Simulation summary

## tetragonal HfCo3Al2 (space group P4/mmm)
r²SCAN+rVV10 results
density of electronic states g(E) within roughly 0.2 eV on either side of the Fermi level: 0.481 states/eV per atom

## Nb3Au (space group Pm-3n)
DFT-LDA results
density of electronic states g(E) within roughly 0.2 eV on either side of the Fermi level: 1.360 states/eV per atom